Simulation summary

[r2SCAN] TaSbO4F2 in P3_2, No. 145: net spin moment = 0.00 μB per atom
[r2SCAN] barium nickel oxide Ba4Ni3O10 in Cmce, No. 64, (010) face, on: anion: E_ads(H) on an anion = -1.64 eV
[r2SCAN] Co3Rh2Pd4 intermetallic in I4/mmm, No. 139: net spin moment = 1.06 μB per atom
[r2SCAN] Cs3Sc7Zr3S15 in Cm: bulk modulus = 46 GPa
[r2SCAN] FeWN2 in P63mc: energy change from FM to the most stable non-FM ordering = -15 meV per magnetic atom
[r2SCAN] lithium aluminum phosphide Li3AlP2 in Cmce, No. 64: ρ = 1.86 g/cc, energy relative to the most stable decomposition products = -84 meV atom⁻¹, cohesion energy = 3.39 eV atom⁻¹ [experiment: Li3AlP2 (orthorhombic): density = 1.9 g/cm³]
[r2SCAN] copper iridium oxide CuIr24O52 in C2/m, No. 12: net spin moment = 0.00 μB per atom
[HSE06] ZnTe2O6 in Pbcn, No. 60: volume per atom = 14.0 Å³ per atom
[r2SCAN] manganese palladium germanide Mn4Pd2Ge3 in Amm2, No. 38: net spin moment = 0.93 μB per atom
[PBEsol] manganese indium nitride Mn2InN in P6_3/mmc, No. 194: ΔEf = -0.20 eV atom⁻¹
[HSE06] La6Sc4Al5SiO23N in C2, No. 5: volume per atom = 12.8 Å³ per atom
[r2SCAN] lanthanum platinum germanide LaPtGe in P6_3/mmc, No. 194: volume per atom = 23.1 Å³ per atom
[r²SCAN+rVV10] lead tin telluride Pb3SnTe4 in Pmm2, No. 25: net spin moment = 0.00 μB per atom
[r²SCAN+rVV10] Tl2WO4 in Fddd: volume per atom = 20.1 Å³ per atom
[r2SCAN] Ni20Pt9 intermetallic in P-3, No. 147: volume per atom = 12.1 Å³ per atom
[r2SCAN] cesium gadolinium fluoride CsGdF4 in Cmcm, No. 63: ΔEf = -3.87 eV atom⁻¹